compound & space group & system & functional & ionization potential [eV] \\
\hline
Se3Tl2Zr & P2_1/m & (010) face, 8.0 Å film & r2SCAN meta-GGA & 5.6 \\
KLi2Sb & Pmmn & (100) surface, 14.2 Å film & GGA-PBEsol & 3.8 \\